Simulation summary

Compound; Case; Functional; Remark; Result
amorphous SiO2 with 4.1 F per nm²; etch step (*O)2SiF2 + F(g) → (*O)SiF3 + *O• (F• breaking the Si-O back bond, from the Si side), at a site where one Si atom starts bonded to F at 1.56, F at 1.58, O at 1.60, O at 1.61 Å, 1.45 nm² cell; RPBE//r2SCAN+rVV10; "r2SCAN+rVV10 missed its lab check on barriers; one patch of a glass that a learned potential made; one site of one small amorphous model; semilocal DFT tends to lower or remove radicals' barriers; the saddle covers only a later part of the step; the surface is metastable, as it has a lower form"; "activation energy from the initial state 0.09 eV; ΔETS (relative to the separated reactants) -0.42 eV; Ea,overall (largest rise from any state to a later one) 0.09 eV"
Si(001)-(2×1):H surface, apart from the reacting sites; "reaction SiHCl* → Si* + HCl(g) (elimination from an adsorbed fragment; the group's Cl leaves with one of its own H atoms) bridging the two atoms of one dimer (Si and Si), 2.36 nm² cell"; r2SCAN+rVV10; not checked against measurements; "activation energy barrier (Ea) 2.63 eV; ΔE‡_rev (adsorbed products) 0.20 eV"